First-principles data

- ZrSiSb in P4/nmm, (001) surface: DFT (r2SCAN) electron work function 4.94 eV
- Sc3C2 in Fddd, (010) surface: DFT (PBEsol) electron work function 3.44 eV
- (210)-oriented Hf2 Si2 Ta1 surface in #127: DFT (r2SCAN) electron work function 4.08 eV
- (101)-oriented Ge3 Nb1 Zr4 surface in #140: DFT (r2SCAN) electron work function 3.58 eV
- (10-2)-oriented In1 La4 Rb1 Te4 surface in #12: r2SCAN+rVV10 electron work function 3.23 eV
- (001)-oriented Ba1 La1 Lu1 O3 Ru1 Si1 surface in #129: DFT (r2SCAN) electron work function 1.44 eV
- (112)-oriented Fe1 Tc1 Ti2 surface in #123: DFT (r2SCAN) electron work function 3.82 eV
- Ba2Au2Ge in Cmcm, (010) surface: DFT (r2SCAN) electron work function 1.81 eV
- Cs3Cu8Sb4 in C2/m, (001) surface: r2SCAN+rVV10 electron work function 2.38 eV
- (10-1)-oriented Co1 P2 Ru1 surface in #11, spin polarisation off: DFT (r2SCAN) electron work function 5.18 eV
- Sc2C in P-3m1, (01-13) surface: DFT (PBEsol) electron work function 3.25 eV
- (013)-oriented B5 C1 N4 surface in #51: DFT (PBEsol) electron work function 4.34 eV
- (100)-oriented rock-salt thorium mononitride surface: DFT (r2SCAN) electron work function 2.24 eV [measured: ThN (Fm-3m): work function 3.1 eV]
- (310)-oriented Be1 Cu3 Mg2 surface in #212: DFT (r2SCAN) electron work function 4.00 eV
- (101)-oriented Mn4 Sn3 surface in #62: DFT (r2SCAN) electron work function 4.33 eV
- (101)-oriented Ga1 Te5 Y5 surface in #12: r2SCAN+rVV10 electron work function 3.92 eV
- (150)-oriented B1 Cu1 Pt2 surface in #63: DFT (r2SCAN) electron work function 5.20 eV
- (210)-oriented tetragonal pentamolybdenum trisilicide surface in #140: DFT (r2SCAN) electron work function 4.51 eV
- (001)-oriented Ag6 Al2 Ni1 surface in #139, spin polarisation off: DFT (r2SCAN) electron work function 4.15 eV
- (112)-oriented Al2 Ge1 Ti1 surface in #139: DFT (LDA) electron work function 4.45 eV
- (001)-oriented Bi1 Sc4 Se3 surface in #129: rev-vdW-DF2 electron work function 4.23 eV
- (110)-oriented L10 CuAu surface: DFT (r2SCAN) electron work function 4.88 eV
- (101)-oriented TiAl3-type TaGa3 surface: DFT (r2SCAN) electron work function 4.35 eV
- (01-11)-oriented N2 O1 Sr1 Zr2 surface in #164: DFT (r2SCAN) electron work function 2.67 eV